Calculated properties

wurtzite AlN, point defect Hg_Al, q = -1 by DFT-r2SCAN (remark: such values missed their lab check, which had only other elements) → initial-state Al 2p binding-energy shift from the perfect crystal (mean over 6 atoms 3.1 Å from the defect's centre, the lower in value of 2 sorts there) -0.63 eV, initial-state Al 2p binding-energy shift from the perfect crystal (mean over 3 atoms 3.1 Å from the defect's centre, the higher in value of 2 sorts there) -0.52 eV, initial-state Al 2p binding-energy shift from the perfect crystal (one atom 3.2 Å from the defect's centre) -0.58 eV
α-Al2O3 (space group No. 167), V_O–F_O pair, q = -1 by DFT-r2SCAN (remark: such values missed their lab check, which had only other elements) → initial-state Al 2p binding-energy shift from the perfect crystal (one atom 1.3 Å from the defect's centre) -1.89 eV, initial-state Al 2p binding-energy shift from the perfect crystal (one atom 1.4 Å from the defect's centre) -1.66 eV, initial-state Al 2p binding-energy shift from the perfect crystal (one atom 2.6 Å from the defect's centre) -0.30 eV, initial-state Al 2p binding-energy shift from the perfect crystal (one atom 2.9 Å from the defect's centre) -0.34 eV, initial-state Al 2p binding-energy shift from the perfect crystal (one atom 3.1 Å from the defect's centre) -0.33 eV, initial-state Al 2p binding-energy shift from the perfect crystal (one atom 3.3 Å from the defect's centre) -1.34 eV